formula & space group & system & lab value & method & remark & result \\
\hline
1T-hafnium disulphide & P-3m1 & two-dimensional crystal, number of layers: 1 & - & PBE+D3(BJ) & - & formation energy from the elements -1.6 eV per atom \\
β-LiPb & Pm-3m & - & formation enthalpy -61.2 kJ/mol (β-brass type, 298 K) & r2SCAN+D3(BJ) & doubtful: it includes the strain energy of another functional's geometry & formation energy from the elements -0.4 eV per atom \\
cubic rubidium & Im-3m & substitutional strontium, 1 out of 32 & - & rev-vdW-DF2 & doubtful: it includes the strain energy of another functional's geometry & energy of substitution 0.4 eV \\
hexagonal Ag2GaSn & P-6m2 & - & - & r2SCAN & doubtful & average band velocity magnitude at E_F 9.695 10⁵ m/s \\
L10 NiFe & - & (110) surface, 7.0 Å thick film & - & PBEsol & - & nearest-neighbor distance averaged over all atoms 2.435 angstrom; separation of the film's two opposite outermost atomic planes 5.240 angstrom; minimum interatomic distance 2.425 angstrom \\
orthorhombic PtCu2 & Immm & - & - & r2SCAN & - & average DOS within approximately ±0.2 eV of the Fermi level 0.381 states/eV per atom; average band velocity magnitude at E_F 6.904 10⁵ m/s \\
cubic cesium hexachlorostannate(IV) & Fm-3m & neutral vacancy on the tin sublattice, pure-element reservoirs, 36-atom supercell & - & PBEsol & doubtful: it includes the strain energy of another functional's geometry & E_form 8.0 eV \\
monoclinic HfMoZrTiO8 & P2 & - & - & PBEsol & - & atomic volume 13 A^3/atom \\
HfSnGe2O8 & P2/m & - & - & PBEsol & - & mean separation ⟨d⟩ between tin and its 6 closest neighbors 2.050 angstrom; mean separation ⟨d⟩ between germanium and its 6 closest neighbors 1.929 angstrom \\
orthorhombic NbPdSi & Pnma & nickel incorporated on the palladium sublattice, 12.5% Ni doping & - & PBEsol & - & length of lattice vector a 6.376 angstrom; b-axis length 3.736 angstrom; lattice constant c 7.366 angstrom; ⟨d_NN⟩ (dopant site, 4-fold coordination) 2.352 angstrom; ΔV_atom/V_atom -1.282 % \\
TaNbN2 & P-6m2 & - & - & PBE & - & atomic volume 11 A^3/atom \\
Cr2Br3Cl3 & - & two-dimensional crystal & - & PET-OMat-S (machine-learned potential) & doubtful: the cell and its end members may not have kept one structure & mixing energy relative to isostructural CrBr3 and CrCl3 sheets 3.128 meV per atom \\